Calculated properties

r²SCAN gives V2W in Fd-3m a magnetic moment per atom of 0.00 μ_B/atom.